{"compound": "clean m-ZrO2(-111)", "system": "surface Zr atom (bonded to 6 O, and to F of the adsorbate; 1.3 Å below the adsorbate-free surface's top heavy atom; one of 2 alike) beside intact adsorbed BF3, coverage 0.75 per nm²", "method": "r²SCAN ΔSCF on r²SCAN+rVV10 geometries", "remark": "its lab check passed, but had no case like this; less sure for a transition metal in a compound", "Zr 3d5/2 core-level shift with respect to the substrate line [eV]": 0.20, "Zr 3d5/2 initial-state shift vs. the substrate line [eV]": 0.09, "Zr 3d5/2 XPS shift due to final-state effects, measured from the substrate's own peak [eV]": 0.11}